DFT results

Calculations on the (21-32) twin boundary in hcp Zr with r2SCAN yield a nearest-neighbour Zr–Zr spacing (minimum) of 2.87 Å.